crystal	space group	system	theory	remark	formation energy E_f [eV]
tetragonal CaCo₂SiGe	#107	neutral germanium vacancy (V_Ge), 25-atom host supercell, chemical potentials taken from the elemental phases	PET-MAD-S 1.6 (machine-learned potential)	-	3.3
tetragonal Mg₂Rh₂Zn	#127	neutral zinc vacancy (V_Zn), 40-atom host supercell, chemical potentials taken from the elemental phases	HSE06	doubtful: it includes the strain energy of another functional's geometry	3.1